LAK on r2SCAN geometries gives a Zn atom (bonded to 5 O at 1.98 to 2.17 Å) in amorphous indium gallium zinc oxide with an atomic ratio of In:Ga:Zn = 3:1:1 (defect-free, melt-quenched sample 7) (remark: such values missed their lab check; a learned potential made the glass) a ⁶⁷Zn NMR quadrupolar coupling parameter C_Q of 23.7 MHz. HSE06-D3//r2SCAN+rVV10 gives SiH$_2$I$_2$ adsorption on GaN(0001) covered by NH$_2$ on 0.75 and NH$_3$ on 0.25 of the top Ga atoms (non-dissociative adsorption, θ = 0.95 nm⁻²) (remark: not checked against measurements; the slab has an unscreened polarization field) an E$_{ad}$ (negative values indicate attraction to the surface) of -0.60 eV.